Computed values

monoclinic Mn3F8 (P2, monoclinic) by r²SCAN+U -> maximum local magnetic moment 4.14 μ_B, saturation magnetisation μ_0M_s 1.06 T
orthorhombic NpOsGa (Imma, orthorhombic) by DFT (PBE) -> V/N 17.8 Å3/atom
LiCrTaO4 (Imma) by r2SCAN meta-GGA -> formation energy from the elements -2.52 eV atom⁻¹
K2Cu3InS4 (P42/mcm) by DFT (PBE) -> V/N 21.4 Å3/atom